At the DFT-PBEsol level, BaSi7P10 (space group P1) (biaxially strained by +1.6% in the (001) plane, cell otherwise fixed) (remark: doubtful) shows a hole effective mass m_h* harmonically averaged over directions of 1.027 m_e.